| Formula | Space group | Case | Theory | Remark | Result |
|---|---|---|---|---|---|
| rhombohedral Mg4Au3Cu(11-20) surface | R-3m | 9.1 Å film | r2SCAN | - | mean distance to the nearest neighbour 2.732 Å; distance between the film's outermost nuclei 7.051 Å; shortest distance between two atoms 2.675 Å |
| tetragonal CaRhGeSi2(1 0 0) surface | I4mm | 4.2 Å film | r2SCAN | - | mean distance to the nearest neighbour 2.532 Å; distance between the film's outermost nuclei 2.183 Å; shortest distance between two atoms 2.346 Å |
| scheelite-type scandium orthovanadate(1 0 1) surface | - | 13.2 Å film | HSE06 | - | mean distance to the nearest neighbour 1.767 Å; distance between the film's outermost nuclei 12.58 Å; shortest distance between two atoms 1.648 Å |
| cubic LaAuSn(1 1 0) surface | F-43m | 9.7 Å film | r2SCAN | - | mean distance to the nearest neighbour 2.909 Å; distance between the film's outermost nuclei 7.516 Å; shortest distance between two atoms 2.858 Å |
| orthorhombic Zr2Al3(1 0 0) surface | Fdd2 | 11.9 Å film | r2SCAN | - | mean distance to the nearest neighbour 2.732 Å; distance between the film's outermost nuclei 10.87 Å; shortest distance between two atoms 2.628 Å |
| Mg2Cd2Se3Te | R3m | (11-20) surface, 6.5 Å film | HSE06 | - | mean distance to the nearest neighbour 2.582 Å; distance between the film's outermost nuclei 5.096 Å; shortest distance between two atoms 2.511 Å |
| InAl4N2P3 | R3m | (11-20) surface, 3.6 Å film | HSE06 | - | mean distance to the nearest neighbour 2.026 Å; distance between the film's outermost nuclei 2.794 Å; shortest distance between two atoms 1.780 Å |
| tetragonal Mg6AgAl(1 0 0) surface | I4/mmm | 11.2 Å film | r2SCAN | - | mean distance to the nearest neighbour 2.897 Å; distance between the film's outermost nuclei 9.453 Å; shortest distance between two atoms 2.738 Å |
| orthorhombic Zr2AlSi2(1 0 0) surface | Immm | 5.8 Å film | r2SCAN | - | mean distance to the nearest neighbour 2.601 Å; distance between the film's outermost nuclei 4.154 Å; shortest distance between two atoms 2.397 Å |
| monoclinic LaCN2F(1 1 0) surface | P2_1/m | 6.3 Å film | HSE06 | - | mean distance to the nearest neighbour 1.667 Å; distance between the film's outermost nuclei 5.875 Å; shortest distance between two atoms 1.209 Å |
| Ti2MnFe | P4/mmm | (110) surface, 6.2 Å film | PBEsol | - | mean distance to the nearest neighbour 2.489 Å; distance between the film's outermost nuclei 4.208 Å; shortest distance between two atoms 2.419 Å |
| tetragonal Ir2ZnGa(1 1 0) surface | P4/mmm | 12.7 Å film | r2SCAN | - | mean distance to the nearest neighbour 2.568 Å; distance between the film's outermost nuclei 10.94 Å; shortest distance between two atoms 2.517 Å |
| tetragonal BaAg2Al2(1 0 0) surface | P4/nmm | 6.9 Å film | r2SCAN | - | mean distance to the nearest neighbour 2.768 Å; distance between the film's outermost nuclei 4.900 Å; shortest distance between two atoms 2.514 Å |
| hexagonal ScZrSnC(11-20) surface | P-6m2 | 8.3 Å film | r2SCAN | - | mean distance to the nearest neighbour 2.407 Å; distance between the film's outermost nuclei 6.654 Å; shortest distance between two atoms 2.126 Å |
| cubic Co4AgSe8(0 0 1) surface | F-43m | 14.9 Å film | r2SCAN | - | mean distance to the nearest neighbour 2.346 Å; distance between the film's outermost nuclei 13.08 Å; shortest distance between two atoms 2.231 Å |
| hexagonal disodium diselenide(11-20) surface | P6_3/mmc | 4.7 Å film | HSE06 | - | mean distance to the nearest neighbour 2.626 Å; distance between the film's outermost nuclei 2.352 Å; shortest distance between two atoms 2.418 Å |
| tetragonal Pu2Ni2Sn(1 0 0) surface | P4/mbm | 10.6 Å film | PBEsol | not the ground state | mean distance to the nearest neighbour 2.596 Å; distance between the film's outermost nuclei 9.292 Å; shortest distance between two atoms 2.389 Å |
| Pt3Pd2 | - | (110) slab, about 8 Å thick ({100} on the underlying cubic axes), with Au for the outermost Pd | PBEsol | - | mean distance to the nearest neighbour 2.717 Å; height between the outermost atoms 6.173 Å; distance from a replaced site to the nearest atom of the rest of the film 2.775 Å |
| orthorhombic BeHgZnTe3(0 1 0) surface | Imm2 | 8.5 Å film | HSE06 | - | mean distance to the nearest neighbour 2.547 Å; distance between the film's outermost nuclei 6.862 Å; shortest distance between two atoms 2.381 Å |
| monoclinic UCrO4(0 0 1) surface | P2_1/c | 5.3 Å film | PBEsol | - | mean distance to the nearest neighbour 1.935 Å; distance between the film's outermost nuclei 3.964 Å; shortest distance between two atoms 1.873 Å |
| TiMnIrZn | - | (110) slab, about 8 Å thick, with Hf for the outermost Ti | PBEsol | - | mean distance to the nearest neighbour 2.553 Å; height between the outermost atoms 7.373 Å; distance from a replaced site to the nearest atom of the rest of the film 2.596 Å |
| orthorhombic magnesium orthogermanate(0 0 1) surface | Fddd | 5.4 Å film | HSE06 | - | mean distance to the nearest neighbour 1.834 Å; distance between the film's outermost nuclei 4.118 Å; shortest distance between two atoms 1.736 Å |
| orthorhombic Ni2CuAl(1 1 0) surface | Pmmm | 10.3 Å film | r2SCAN | - | mean distance to the nearest neighbour 2.425 Å; distance between the film's outermost nuclei 8.426 Å; shortest distance between two atoms 2.382 Å |
| In2GaSb3 | C2/m | (110) surface, 8.6 Å film | PBEsol | - | mean distance to the nearest neighbour 2.879 Å; distance between the film's outermost nuclei 8.048 Å; shortest distance between two atoms 2.721 Å |
| monoclinic MgBe2S3(0 1 0) surface | Cc | 10.9 Å film | HSE06 | - | mean distance to the nearest neighbour 2.120 Å; distance between the film's outermost nuclei 9.282 Å; shortest distance between two atoms 1.998 Å |
| orthorhombic caesium lead triiodide(1 1 0) surface | Cmcm | 9.0 Å film | HSE06 | - | mean distance to the nearest neighbour 3.216 Å; distance between the film's outermost nuclei 7.691 Å; shortest distance between two atoms 3.010 Å |
| monoclinic BaAgBiS3(1 0 0) surface | P2_1/m | 8.2 Å film | HSE06 | - | mean distance to the nearest neighbour 2.630 Å; distance between the film's outermost nuclei 7.447 Å; shortest distance between two atoms 2.428 Å |
| SrYAu2Zn2 | P-3m1 | (11-20) surface, 9.1 Å film | r2SCAN | - | mean distance to the nearest neighbour 2.760 Å; distance between the film's outermost nuclei 6.884 Å; shortest distance between two atoms 2.549 Å |
| triclinic Re2SSe3 | P-1 | ultrathin sheet, 3 layers | HSE06+D3 | - | mean distance to the nearest neighbour 2.403 Å; height between the outermost atoms 16.24 Å; mean spacing of the layers 6.402 Å |
| HfCrP | Pnma | (001) surface, 7.5 Å film | PBEsol | - | mean distance to the nearest neighbour 2.455 Å; distance between the film's outermost nuclei 6.100 Å; shortest distance between two atoms 2.362 Å |
| orthorhombic NbMoPt4(1 1 0) surface | Pmmm | 9.1 Å film | r2SCAN | - | mean distance to the nearest neighbour 2.685 Å; distance between the film's outermost nuclei 6.862 Å; shortest distance between two atoms 2.567 Å |
| monoclinic La3CuO6(1 1 0) surface | P2/m | 6.3 Å film | HSE06 | - | mean distance to the nearest neighbour 2.069 Å; distance between the film's outermost nuclei 4.873 Å; shortest distance between two atoms 1.820 Å |